Computed values

reaction C3H6(g) + e⁻ → C2H3⁻(g) + CH3(g), parent molecule: propene; r2SCAN-D4//ωB97X-D3(BJ) (remark: not checked against measurements); thermodynamic threshold energy at 0 K: 3.49 eV
gas-phase dissociative electron attachment e⁻ + NiH(acac) → Ni(acac) + H⁻, acac: acetylacetonato; ωB97M-V//ωB97X-D3(BJ) (remark: not checked against measurements); thermodynamic threshold energy at 0 K: 1.61 eV